Simulation summary

crystal; symmetry; case; method; remark; result
Lu2PdAg; P4/mmm; +1% uniaxial strain parallel to [110]; HSE06; -; "energy relative to the unstrained cell 0.537 meV/atom; uniaxial stress, positive in tension 0.934 GPa"
SnSiO4; Cmmm; applied [001]–[010] shear of +3%; r2SCAN-L; -; "energy relative to the unstrained cell 2.232 meV/atom; shear stress 2.396 GPa"
Al2ZrO5; Cmcm; biaxially strained by +1% in the (001) plane; r2SCAN; -; "energy relative to the unstrained cell 2.164 meV/atom; mean in-plane stress, positive in tension 3.088 GPa"
In4GaPAs4; Imm2; -2.4% uniaxial strain along [010]; r2SCAN; -; "energy relative to the unstrained cell 4.377 meV/atom; uniaxial stress, positive in tension -2.209 GPa"
wurtzite ZnS; P6_3mc; biaxially strained by -1% in the (10-10) plane; Stillinger-Weber (force field); -; "energy relative to the unstrained cell 1.285 meV/atom; mean in-plane stress, positive in tension -1.070 GPa"
Sn2GeSe3; P3m1; biaxially strained by -1.6% in the (11-20) plane; PBEsol; -; "energy relative to the unstrained cell 4.196 meV/atom; mean in-plane stress, positive in tension -1.844 GPa"
CuPt-ordered GaAlAs2; R3m; +0.75% biaxial strain in the (0001) plane; PBEsol; -; "energy relative to the unstrained cell 1.115 meV/atom; mean in-plane stress, positive in tension 1.164 GPa"
Cu2AlBS4; I-4; biaxially strained by +1.6% in the (001) plane; optB88-vdW; -; "energy relative to the unstrained cell 3.029 meV/atom; mean in-plane stress, positive in tension 1.757 GPa"
Ba2SrPbPt2O6; Cm; biaxially strained by -0.8% in the (010) plane; r2SCAN; -; "energy relative to the unstrained cell 1.300 meV/atom; mean in-plane stress, positive in tension -1.598 GPa"
wurtzite AlN; P63mc; +0.75% shear strain between [0001] and [1-100]; r2SCAN; -; "energy relative to the unstrained cell 0.222 meV/atom; shear stress 0.930 GPa"
MgZrIrIn; F-43m; +1.5% uniaxial strain parallel to [110]; TM; -; "energy relative to the unstrained cell 1.868 meV/atom; uniaxial stress, positive in tension 2.254 GPa"
MgCd3S3Se; P3m1; biaxially strained by -1.2% in the (0001) plane; PET-MAD-S 1.6 (machine-learned potential); -; "energy relative to the unstrained cell 2.071 meV/atom; mean in-plane stress, positive in tension -1.081 GPa"
Si4C3Ge; Pmm2; -1% biaxial strain in the (001) plane; HSE06; doubtful; energy relative to the unstrained cell 2.563 meV/atom
ScNbO4; Cmc2_1; biaxially strained by +2.4% in the (001) plane; AM05; -; "energy relative to the unstrained cell 12.78 meV/atom; mean in-plane stress, positive in tension 6.465 GPa"
SrCO3; R3m; +1.5% uniaxial strain along [0001]; BEEF-vdW; -; "energy relative to the unstrained cell 0.233 meV/atom; uniaxial stress, positive in tension 0.628 GPa"
CsK2RbAu2P2; Pm; +1% biaxial strain in the (001) plane; r2SCAN; -; "energy relative to the unstrained cell 0.397 meV/atom; mean in-plane stress, positive in tension 0.199 GPa"